Formula	Space group	expt.	Functional	ΔH_f [eV per atom]
ZrV₂N₂	P4̄2₁m	-	DFT (PBE)	-1.18
Rb8EuTe5	I-4	-	DFT (PBE)	-1.04
Th2Fe2Si2C	C2/m	-	DFT (r2SCAN)	-0.53
CrTaO4	I41md	-	DFT (r2SCAN)	-2.83
dittmarite-type KMnPO₄·H₂O	-	-	r²SCAN+U	-2.08
ReOCl₃	P2₁/c	-	r²SCAN+rVV10	-1.04
Cs₂Cu₂HfTe₄	C222	-	r²SCAN+rVV10	-0.88
Mn₂Rh₄PtAlB₂	P2/m	-	DFT (r2SCAN)	-0.66
Li2PbS3	Cmc21	-	r²SCAN+rVV10	-0.84
Li₃Mg₂OsO₆	Fddd	-	DFT (r2SCAN)	-2.21
CdFeI₄	I4̄	-	r²SCAN+rVV10	-0.48
RbReO₄	I4₁/a	formation enthalpy -256.9 kcal/mol, or -1.857 eV/atom (298 K)	DFT (r2SCAN)	-2.05
Na3Ni2SbO6	C2/m	-	DFT (PBE)	-1.32
Tl₅Lu₃Y₂O₁₀	C2/m	-	HSE06+D3	-2.51
CsNpO₄	P4/mmm	-	DFT (PBE)	-2.46
Na₂LiVO₄	I4̄2m	-	r²SCAN+D3	-2.38
TaTe₂Br₆	P1̄	-	DFT (r2SCAN)	-0.76
Au₂AgIn	Pmmn	-	DFT (r2SCAN)	-0.16
OsBe₄B	R3m	-	DFT (r2SCAN)	-0.20
SrZnSbH	P4/nmm	-	DFT (r2SCAN)	-0.66
cubic ScH₃	-	-	DFT (r2SCAN)	-0.49
LaAl₂	P6/mmm	LaAl2 (Fd-3m): formation enthalpy -36 kcal/mol (298 K)	DFT (PBEsol)	-0.44
CaAuSb	F4̄3m	-	hybrid DFT (HSE06)	-0.87
BaReO₃	P6₃/mmc	-	DFT (r2SCAN)	-2.32